First-principles data

| Formula | Symmetry | Case | Functional | Total energy per atom referenced to zero strain [meV per atom] | Mean in-plane normal stress in the tension-positive convention [GPa] |
|---|---|---|---|---|---|
| Fe₃Pt₂Ni₅ | #12 | ε_biax = +4.5% in the (001) plane | PET-OMat-S (machine-learned potential) | 21.95 | 6.208 |